Calculated properties

Within r2SCAN meta-GGA, tetragonal Sc5MgCo4 (P4/mmm) is found to have a mean ε2 over 800–2500 nm (interband only, no Drude term) of 23.
orthorhombic Ba3Ag3Al8 (Immm) was studied in r2SCAN meta-GGA, where its mean ε2 over 800–2500 nm (interband only, no Drude term) equals 33.
Within r2SCAN meta-GGA, tetragonal Rh3PtGa4 (I4/mmm) is found to have a mean ε2 over 800–2500 nm (interband only, no Drude term) of 19.
tetragonal LaRuSbO (P4/nmm) was studied in r2SCAN meta-GGA, where its mean ε2 over 800–2500 nm (interband only, no Drude term) equals 5.8.